Simulation summary

Task: estimate the HSE06 result for infinite-layer LaNiO2 (-3% biaxial strain in the (100) plane) (remark: doubtful; without LO-TO splitting).
Answer: highest phonon wavenumber at q = 0 (without LO–TO splitting) 650 cm-1

Q: What does SevenNet-0+D3(BJ) (machine-learned potential) give for POBr in P4/nmm?
A: The lowest Γ-point phonon frequency excluding acoustic modes (imaginary reported as negative) is -281.4 cm-1.

Task: estimate the HSE06 result for monoclinic ordered Ga0.25Sc0.75N in C2/m.
Answer: calculated energy gap 1.64 eV

Task: estimate the r2SCAN result for monoclinic Au2MgSSe3Sn in Cm (remark: without LO-TO splitting).
Answer: highest phonon wavenumber at q = 0 (without LO–TO splitting) 341 cm-1